PBEsol, harmonic run on Mg4CsP3 in #123, element: Cs finished: root-mean-square displacement of Cs along one axis at 298 K by PBEsol = 0.178 Å